1. a-SiO₂ (4.1 OH/nm²), reaction [C2H3O2]* + Zr(NMe2)4 → NMe2* + [C2H3O2]Zr(NMe2)3 (Zr(NMe2)4 = tetrakis(dimethylamido)zirconium) at a full inhibitor layer of acetic acid (bound by AcOH + OH* → C2H3O2* + H2O; 3.4 per nm²), lateral cell area: 1.45 nm²: rev-vdW-DF2//r²SCAN+rVV10 (remark: not checked against measurements; from a constrained structure, not a true saddle; one patch of a glass that a learned potential made; the slab has a lower form) transition-state energy (relative to the separated reactants) -0.54 eV, activation barrier (from the adsorbed state) 0.32 eV
2. the gas-phase dissociation Ti(NH2)2(NMe2) → Ti(NH2)(NMe2) + NH2: CCSD(T)//ωB97X-D3(BJ) (remark: not checked against measurements; a structure keeps a stray imaginary mode) bond dissociation energy at 0 K 4.26 eV
3. adsorbed atomic Nb on Al-terminated Al₃Nb(110) (D0_22 structure), bulk-truncated surface, most stable termination: DFT (r2SCAN) (remark: not checked against measurements; its lowest form is Nb on Al's site plus Al adatom; may include the magnetism of the slab's underside; uses lower magnetic states in which it wasn't relaxed) effective formation energy (against the bulk, stoichiometric crystal at 300 °C) 2.22 eV
4. AlN (000-1) surface, 2×2, Al adatoms, otherwise adsorbate-free, reaction GaCl(g) → GaCl* (adsorption of a growth species), 1.00 nm² slab cell: ωB97M-V//r²SCAN+rVV10 (remark: not checked against measurements; a bond of the slab itself opens) adsorption energy (negative if bound) -1.40 eV
5. H-terminated In₀.₂₅Ga₀.₇₅N(0001) apart from the reaction site, reaction NH2* + H* → NH3(g) (recombinative desorption) at two neighbouring top atoms (Ga-NH2 and Ga-H), 3/4 ML H, 1.11 nm² supercell: rev-vdW-DF2//r²SCAN+rVV10 (remark: not checked against measurements; one random arrangement of the alloy) reaction energy (to the separated products) 2.16 eV, reaction energy (to the adsorbed products, before desorption) 0.65 eV, desorption energy of the gaseous product 1.51 eV
6. strontium- and germanium-codoped wurtzite GaN, with 25% and 25% of cation sites occupied, respectively, zero stress, single Ga₂₄Sr₁₂Ge₁₂N₄₈ SQS, monodomain state: r²SCAN+rVV10 (remark: the gap is narrow, which makes responses unsure) clamped-ion piezoelectric constant e33 -0.71 C/m², internal-strain part of the piezoelectric constant e33 1.57 C/m², clamped-ion elastic constant C33 336 GPa
7. the reaction Ti(C6H6)2(g) + 4 SiHCl3(g) → TiSi2(s) + 2 C6H6(g) + 2 SiCl4(g) + 4 HCl(g): ωB97M(2) with measured sublimation enthalpies and rev-vdW-DF2's formation energy of the solid (remark: the same calculation in ωB97M-V missed its lab check) reaction enthalpy at 298 K 1.20 eV
8. Cu₂O(100) with 5.6 bridging OH/nm² (model of native copper oxide), reaction [C5H7O2]* + MoCl5 → Cl* + [C5H7O2]MoCl4* at a full inhibitor layer of acetylacetone (enol) (bound by Hacac + OH* → C5H7O2* + H2O; 2.8 per nm²), less one molecule per cell,, lateral cell area: 1.43 nm²: r²SCAN+rVV10 (remark: its electronic state is in doubt) Bader charge of the reacting Cu atom at the transition state 0.59 e, Bader charge of the reacting O atom at the transition state -1.16 e, Bader charge of the reacting Mo atom at the transition state 1.85 e, Bader charge of the reacting Cl atom at the transition state -0.59 e
9. t-phase Hf₀.₅Zr₀.₅O₂ (P42/nmc) with 6.25% Al (cation-site basis) and 1.56% compensating O vacancies (O-site basis), ε_xx = ε_yy = -1% referred to the polar phase's (001) plane, this phase's own lowest-energy orientation, one SQS realization, Hf₁₅Zr₁₅Al₂O₆₃: DFT (LDA) (remark: not checked against measurements) mean optical permittivity 5.25
10. second transition state in the aqueous cleavage of the Si-Br bond of SiH(SiH3)2-Br (a cluster model of silicon after a halogen's etch) by water, 3 further explicit waters, in pure water, associative path; at this point: Si-Br breaks and H transfer: ωB97M-V/SMD//B3LYP-D4 Si-Br Wiberg bond order (bond to the leaving group) 0.26, intrinsic atomic orbital charge on the central Si 0.54 e, intrinsic atomic orbital charge on the leaving Br -0.68 e
11. solid Al2(C12H22N2Si2)(Me)4 (C12H22N2Si2 has SMILES C[Si](C)(C)[N-]c1ccccc1[N-][Si](C)(C)C), 2 formula units per primitive cell of the P2/c molecular crystal: r²SCAN+rVV10//rev-vdW-DF2 (remark: the same calculation in rev-vdW-DF2 missed its lab check on differences between like compounds) static sublimation energy (no vibrations) 123.0 kJ/mol, sublimation enthalpy at 298 K (estimated as the static energy minus 2RT) 118.0 kJ/mol
12. interstitial Cl in amorphous In-Ga-Zn-O with an In:Ga:Zn atomic ratio of 3:2:1, site optimized at q = -1 to chloride, Cl bound to In neighbors at 2.47 Å, 2.57 Å and 2.82 Å, ε_F at the CBM, Cl chemical potential from ½Cl₂: DFT (r2SCAN) (remark: a learned potential made the glass; not checked against measurements; one site in one model) formation energy (charge -1) -0.58 eV